First-principles data

ilmenite-type magnesium metastannate, In$_{Sn}$, sublattice concentration 1/8 | DFT-PBE | net spin magnetization integrated over the cell 1 Bohr magnetons | maximum atom-resolved spin moment 0.130 Bohr magnetons
Ba$_2$HfO$_4$ in I4/mmm, tetragonal, neutral Cu$_{i}$, 35 atoms/cell | DFT-PBE | net spin magnetization integrated over the cell 1 Bohr magnetons | maximum atom-resolved spin moment 0.242 Bohr magnetons
HgP4 in P21/c, neutral P vacancy (next to 2 P), 40-atom cell | DFT (r2SCAN) | calculated widest gap in the density of states around E$_F$ 0.385 eV | calculated occupied-unoccupied gap 0.000 eV
InSb, (100) film, about 12 Å thick | DFT (LDA) | work function 4.63 eV
Pb$_6$SSe$_3$Te$_2$ in P3m1, trigonal, In$_{Pb}$ (site 6 of 6), sublattice concentration 1/18 | AM05 (remark: doubtful: the moment doesn't fit the electron count, so bands are partly filled on this k-mesh) | net spin magnetization integrated over the cell 0.540 Bohr magnetons | maximum atom-resolved spin moment 0.122 Bohr magnetons
ScCd$_3$ in P6$_3$/mmc, hexagonal, (0001) surface plane, 12.0 Å thick | WC (remark: doubtful: it includes the strain energy of another functional's geometry) | surface energy per unit area 1.04 J/m²
ZrNbCN in R3m, rhombohedral, (11$\bar{2}$0) surface plane, 4.8 Å thick | rev-vdW-DF2 (remark: doubtful: it includes the strain energy of another functional's geometry) | surface energy per unit area 3.18 J/m²
Mg2Sn2As3 in R3m, (11-20) surface, 6.1 Å film | DFT-PBE | surface energy per unit area 0.46 J/m²
HfTiO4 in C2 | DFT-PBEsol | atomic volume 12.7 A^3/atom
Al2SeS in P-6m2, P substituting for S, 1 in 8 | PBEsol+D3(BJ) (remark: doubtful) | net spin magnetization integrated over the cell 0.982 Bohr magnetons
Zn$_5$S$_3$Se$_2$ in R3m, rhombohedral | Stillinger-Weber (force field) | atomic volume 21.0 A^3/atom
W$_2$S$_3$Se in Cm, monoclinic, two-dimensional crystal, 1L | HSE06@PBE | ionization potential 5.72 eV
SnGeO4 in P-421m | PBE+D3(BJ) | calculated E$_g$ 0.51 eV
aurostibite (gold diantimonide), (001) surface plane, 13.3 Å thick | DFT (r2SCAN) | DOS within ~0.2 eV of E$_F$ 0.354 states/eV per atom
RuPb2 in P42/mnm | r2SCAN+SOC (remark: doubtful) | DOS within ~0.2 eV of E$_F$ 0.219 states/eV per atom
HfTiN in Pmn21, (100) surface, 4.7 Å film | DFT-PBE | surface energy per unit area 2.35 J/m²
TaWCo$_3$Cu in R3m, rhombohedral | DFT (LDA) | cell parameter a 4.687 Å | c-axis length 11.23 Å
orthorhombic platinum silicide in Pnma, orthorhombic, (100) surface plane, 5.6 Å thick | DFT-PBEsol | mean distance to the closest neighbouring atom 2.368 Å | slab thickness between the outermost nuclei 4.486 Å | separation of the closest pair of atoms 2.352 Å
MoVTe$_4$ in P$\bar{6}$m2, hexagonal, neutral Va$_{V}$, 24-atom simulation cell, with respect to the elemental phases | MACE-MPA-0 (machine-learned potential) (remark: doubtful: it includes the strain energy of another functional's geometry) | energy of formation 1.77 eV
NaPt$_3$B in P6/mmm, hexagonal | DFT-PBEsol | DOS within ~0.4 eV of E$_F$ 0.286 states/eV per atom
pyrargyrite (Ag3SbS3) in R3c, Mg substituting for Sb, 1 in 4 | DFT (LDA) (remark: doubtful: it includes the strain energy of another functional's geometry) | ΔE$_{sub}$ -1.20 eV
TaNiAl$_2$ in I$\bar{4}$m2, tetragonal, (100) surface plane, 5.6 Å thick | DFT (LDA) | work function 4.54 eV
NbMo$_3$S$_8$ in Pmm2, orthorhombic, neutral v$_{S}$ (site 4 of 4), 24 atoms/cell | DFT-PBE | DOS within ~0.4 eV of E$_F$ 0.342 states/eV per atom
diaspore (HAlO$_2$), (110) surface plane, 6.9 Å thick | DFT-PBEsol | ionization potential 5.97 eV
InGaSeTe, neutral Se$_{Te}$ in a sheet, 36 atoms/cell | DFT-PBEsol (remark: doubtful) | ionization potential 5.04 eV
FeIr$_3$ in Pm$\bar{3}$m, cubic | PET-MAD-S 1.6 (machine-learned potential) | atomic volume 13.3 A^3/atom
In$_2$GaAlN$_4$ in I$\bar{4}$, tetragonal, neutral v$_{In}$ (site 1 of 2), +1.5% biaxial (001) strain, 32-atom supercell, elemental reference states | DFT-PBEsol | energy of formation 5.69 eV
Ge2SiN4 in P21/m, (010) surface, 7.6 Å film | DFT-PBE | ionization potential 5.86 eV
In$_3$GaSe$_4$ in Pm, monoclinic, two-dimensional crystal, 1L | HSEsol (remark: doubtful) | ionization potential 6.56 eV
AlB3N4 in P-43m | PW91 | atomic volume 7.1 A^3/atom
Hf2Ti2CN3 in R-3m, neutral C vacancy, 32-atom cell, from the pure elements | rSCAN (remark: doubtful: it includes the strain energy of another functional's geometry) | energy of formation 1.62 eV
K$_2$PtC$_2$ in P$\bar{3}$m1, trigonal, neutral v$_{Pt}$, 30 atoms/cell | DFT-PBE | calculated widest gap in the density of states around E$_F$ 1.099 eV | calculated occupied-unoccupied gap 1.099 eV